{"formula": "Sb3AsTe6", "sg": "P21/m", "xc": "r2SCAN+D4", "magnetization M [Bohr magnetons per atom]": 0.00}
{"formula": "TaRuSb", "sg": "F-43m", "xc": "r2SCANh", "magnetization M [Bohr magnetons per atom]": 0.00}
{"formula": "Ru2TiGe", "sg": "Fm-3m", "xc": "r2SCAN+rVV10", "magnetization M [Bohr magnetons per atom]": 0.00}
{"formula": "Ru₃Al₂B₂", "sg": "Cmmm, orthorhombic", "xc": "r²SCAN", "magnetization M [Bohr magnetons per atom]": 0.00}
{"formula": "MoCr7", "sg": "R-3m", "xc": "PBEsol", "magnetization M [Bohr magnetons per atom]": 0.00}
{"formula": "CdZn₁₅Ge₁₆P₃₂", "sg": "I4̄, tetragonal", "xc": "r²SCAN", "magnetization M [Bohr magnetons per atom]": 0.00}
{"formula": "SrHf(AsO4)2", "sg": "C2/m", "xc": "r²SCAN", "magnetization M [Bohr magnetons per atom]": 0.00}
{"formula": "Sc₄V₂O₉", "sg": "P3̄c1, trigonal", "xc": "r²SCAN", "remark": "the magnetic order is undecided", "magnetization M [Bohr magnetons per atom]": 0.27}
{"formula": "Zr₆ON", "sg": "R32, rhombohedral", "xc": "PBEsol", "magnetization M [Bohr magnetons per atom]": 0.00}
{"formula": "Ti15Mo", "sg": "P-6m2", "xc": "r²SCAN", "magnetization M [Bohr magnetons per atom]": 0.00}
{"formula": "KHgBr₃", "sg": "C2/c, monoclinic", "xc": "r2SCAN+rVV10", "magnetization M [Bohr magnetons per atom]": 0.00}
{"formula": "Mg₈Hg₁₆Cd₇SnS₃₂", "sg": "I4̄2m, tetragonal", "xc": "HSEsol", "magnetization M [Bohr magnetons per atom]": 0.00}
{"formula": "Ni₄Ga₃Ge", "sg": "R3, rhombohedral", "xc": "r²SCAN", "magnetization M [Bohr magnetons per atom]": 0.00}
{"formula": "Mg8Ge7CAs12P4", "sg": "P1", "xc": "r2SCANh", "magnetization M [Bohr magnetons per atom]": 0.00}
{"formula": "In₈TiSi₇O₂₈", "sg": "Cm, monoclinic", "xc": "r2SCANh", "magnetization M [Bohr magnetons per atom]": 0.00}
{"formula": "Ag₂₄NbSb₇S₃₂", "sg": "Cm, monoclinic", "xc": "r2SCANh", "magnetization M [Bohr magnetons per atom]": 0.00}